Simulation summary

Crystal; Symmetry; System; Functional; Remark; Result
Ti4RhAg; P4/mmm, no. 123; (110) surface plane, slab thickness = 6.4 Å; HISS; doubtful: it includes the strain energy of another functional's geometry; surface energy 2.3 J/m²
Ba4ScBi3O12; Im-3m, no. 229; neutral missing O atom (v(O)) (next to 2 Bi), 40-atom cell, chemical potentials of the pure elements; PBEsol; -; defect formation energy 1.7 eV
TaPd2Cu; P4/mmm, no. 123; (110) surface plane, slab thickness = 8.0 Å; HSE06; -; work function 4.4 eV
Ru6Ta3Mo3Ni4; Fmm2; -; MACE-MPA-0 (machine-learned potential); -; "transverse speed of sound in a polycrystal 2.611 km/s; elastic Debye temperature 361.6 K"
NiZnGeO4; Cmcm; F substituting for O (3-fold site), 4.17% F; PBEsol+DMFT; not the ground state; "largest lasting moment of a d shell in the paramagnet 1.906 μB; largest instantaneous moment of a d shell 1.932 μB"
CoNi2Te2; Ibam, no. 72; (010) surface plane, slab thickness = 5.2 Å; PBEsol; -; work function 4.4 eV
Mg2Ge2PSb3; C2, no. 5; -; r²SCAN; -; "hole mass (harmonic mean over directions) 0.164 m_e; shear modulus (Hill average) 23.55 GPa; Young's modulus (Hill average) 61.08 GPa; Poisson's ratio (Hill average) 0.297; longitudinal speed of sound in a polycrystal 4.373 km/s; transverse speed of sound in a polycrystal 2.351 km/s"
Co2PdNiTe6; R3, no. 146; neutral Pd-on-Co antisite (Pd(Co)) (next to 1 Pd and 6 Te), 30-atom cell, chemical potentials of the pure elements; PBEsol; -; defect formation energy -0.4 eV
Ti3Co2Au3; P-62m, no. 189; Cd substitutional on Au (Cd(Au)), sublattice concentration 1/9; r²SCAN; -; density of states within about 0.4 eV of the Fermi level 0.653 states/eV per atom
In2Sb4O8BrCl; I4/mmm, no. 139; -; SevenNet-l3i5 (machine-learned potential); doubtful: the cell and its end members may not have kept one structure; energy of mixing from InSb2O4Br and InSb2O4Cl in the P4/mmm structure 1.118 meV/atom
InSn3Bi; P21/m; (001) surface, 8.7 Å film; PBEsol; -; "mean distance to the nearest neighbour 3.031 Å; distance between the film's outermost nuclei 7.062 Å; shortest distance between two atoms 2.979 Å"
NaUO3; Pnma; -; HSE06; doubtful; theoretical widest gap near the Fermi level 3.424 eV
Zr3NbGa2C2; P3m1, no. 156; neutral missing C atom (v(C)) (next to 6 Zr), 32-atom cell, chemical potentials of the pure elements; MACE-MPA-0 (machine-learned potential); -; defect formation energy 2.8 eV
Sr3NiAg; C2/m; -; SCAN+rVV10; doubtful: it includes the strain energy of another functional's geometry; energy of formation -0.1 eV per atom
ScCu2Si; Cmcm, no. 63; (001) surface plane, slab thickness = 6.3 Å; r²SCAN; -; surface energy 1.8 J/m²
Si5C; P2/m, no. 10; O substitutional on C (O(C)), sublattice concentration 1/4; r²SCAN; -; substitution energy -1.6 eV